DFT results

With DFT-PBEsol, we obtain for Pb3Sc2O5F2 in I4/mmm a formation energy per atom of -2.42 eV/atom.